DFT results

Al8PAs5Sb2 [R3m], (11-20)-plane biaxial strain: +1%, cell clamped out of plane by DFT (r2SCAN) => orientationally averaged effective hole mass (harmonic average) 0.289 mₑ, energy difference ΔE with respect to the unstrained lattice 2.564 meV/atom, average in-plane normal stress (+ tensile, − compressive) 1.679 GPa
Au3Ga [R3] by SCAN+rVV10 (remark: doubtful: it includes the strain energy of another functional's geometry) => ΔE relative to Immm 17.44 meV/atom
Ag2IrBr6 [Fm-3m] by DFT-PBEsol => lowest zone-centre optic mode frequency (negative when imaginary) -98.30 1/cm
CuMn3Ag2 [Pm] by hybrid DFT (HSE06) => net spin moment 0.68 μB per atom
La3AuN3 [P4/mmm] by hybrid DFT (HSE06) => elastic stiffness c33 293.1 GPa, elastic stiffness c44 61.84 GPa, Hill-averaged Poisson ratio 0.269, longitudinal sound speed in the polycrystalline material 5.103 km/s, polycrystalline transverse sound velocity 2.871 km/s, Debye temperature (elastic) 360.9 K
CrCoPt2 [P4/mmm], biaxially strained by +4.5% in the (001) plane by MGGAC => calculated energy band gap 0.00 eV
RuAsSe [P21], +1% biaxial strain in the (001) plane by hybrid DFT (HSE06) => cell parameter a 6.120 angstrom, unit cell dimension b 6.117 angstrom, c 6.131 angstrom, ρ_calc 8.033 g/cm^3, average nearest-neighbor distance ⟨d_NN⟩ 2.429 angstrom, shortest Se–neighbor distance in the first coordination shell 2.407 angstrom; vs expt.: unstrained RuAsSe (arsenopyrite type, P21/c): density = 8.11 g/cm³ (298 K, X-ray density)
K3TaSe4 [I-42m] by DFT-PBEsol => ρ_calc 3.137 g/cm^3, average nearest-neighbor distance ⟨d_NN⟩ 2.706 angstrom, cell parameter a 7.012 angstrom, c 13.23 angstrom, mean distance d_avg of the 4 nearest atoms from the K site 3.222 angstrom
Mn14FeGa [Amm2] by SevenNet-0 (machine-learned potential) => Hill-averaged shear modulus G_H 45.03 GPa, VRH-averaged elastic modulus E 126.4 GPa, Hill-averaged Poisson ratio 0.403, longitudinal sound speed in the polycrystalline material 5.739 km/s, polycrystalline transverse sound velocity 2.311 km/s, Debye temperature (elastic) 350.2 K
TiMo3S2Se6 [P3m1] by MACE-MPA-0 (machine-learned potential) (remark: doubtful: it includes the strain energy of another functional's geometry) => enthalpy of formation -0.77 eV/atom
CuSiF6 [P-1] by hybrid DFT (HSE06) => enthalpy of formation -2.75 eV/atom
Cu2N2C2SO [Pm] by rev-vdW-DF2 => lowest zone-centre optic mode frequency (negative when imaginary) 21.88 1/cm